Computed values

compound	space group	case	functional	remark	result
4H-silicon carbide	-	boron–sulfur complex (B(C)–S(C)), 4H polytype, charge 0, spin 1/2, on the hexagonal site of C and the quasi-cubic site of C, about C1 symmetry, nucleus: C with 4 Si at 1.84 to 1.90 Å, 1.84 Å from the atom with the most spin	DD-PBE0 on HSE06 geometries	probably depends on the cell's size; rough, as it's sensitive to the k-mesh	isotropic HFCC for ¹³C 29.0 MHz; axial component b of the carbon-13 hyperfine tensor (A∥ = a + 2b) 1.37 MHz
carbon	Fd-3m	sulfur–hydrogen complex (S(C)–H(i)), charge 0, spin 1/2, about Cs symmetry, nucleus: C with 3 C at 1.51 to 1.54 Å and 1 S at 1.78 Å, 1.78 Å from the atom with the most spin	DD-PBE0 on HSE06 geometries	-	isotropic HFCC for ¹³C 144 MHz; axial component b of the carbon-13 hyperfine tensor (A∥ = a + 2b) 9.49 MHz; Voronoi atomic spin population ρ 0.086 electrons
c-boron nitride	-	carbon–vacancy complex (C(N)–V(B)), charge -1, spin 1/2, about Cs symmetry, nucleus: C with 3 B at 1.56 Å, part of the defect, 2.75 Å from the atom with the most spin	hybrid DFT (HSE06)	-	isotropic HFCC for ¹³C 0.77 MHz; axial component b of the carbon-13 hyperfine tensor (A∥ = a + 2b) -5.91 MHz; Voronoi atomic spin population ρ -0.024 electrons; net p-electron spin within the atom's projector augmented-wave sphere -0.009 electrons